compound, space group, system, method, remark, "initial-state ΔE_B(N 1s) w.r.t. perfect crystal (avg. of 2 atoms at r = 1.9 Å from defect center, lower-valued of 2 site types at this r) [eV]", "initial-state chemical shift of the nitrogen 1s binding energy, referenced to the perfect lattice, for the atom with the higher value of 2 distinct kinds lying 1.9 Å from the centre of the defect [eV]", initial-state N 1s core-level binding energy shift relative to the pristine crystal for an atom 2.8 Å from the defect center [eV], "initial-state N 1s core-level shift (CLS) in binding energy vs. pristine bulk, mean over 2 atoms 3.0 Å from the defect centre [eV]", "initial-state N 1s core-level shift (CLS) in binding energy vs. pristine bulk, mean over 2 atoms 3.1 Å from the defect centre [eV]", "initial-state N 1s core-level shift (CLS) in binding energy vs. pristine bulk, mean over 2 atoms 3.7 Å from the defect centre [eV]"
beta-trisilicon tetranitride, P6_3/m, "substitutional B on the Si site neighboring a N vacancy (B(Si)–V(N)), charge 0, on the N site with 3 Si at 1.73 Å", r2SCAN, such values missed their lab check, 0.15, 0.31, 0.13, 0.13, 0.05, -0.04